DFT results

## ZrTiSrPbO6 [F-43m, no. 216]
SevenNet-l3i5 (machine-learned potential) results
E_form: -2.8 eV/atom

## LuAgK2Cl6 [Fm-3m, no. 225]
DFT-PBE results
E_form: -1.8 eV/atom

## Li2TaSbO6 [R-3]
SevenNet-0 (machine-learned potential) results
E_form: -2.2 eV/atom

## inverse trirutile Cr2TeO6
PW91 results
remark: not the ground state; doubtful: it includes the strain energy of another functional's geometry
E_form: -1.6 eV/atom